pristine W(110), reaction HfCp2Me2 → C12H15Hf* + H* (by C-H scission; HfCp2Me2 = bis(cyclopentadienyl)dimethylhafnium), 1.13 nm² surface unit cell | r2SCAN+rVV10 | Bader charge of the reacting W atom at the transition state 0.37 e | Bader charge of the reacting C atom at the transition state -0.57 e | Bader charge of the reacting H atom at the transition state -0.15 e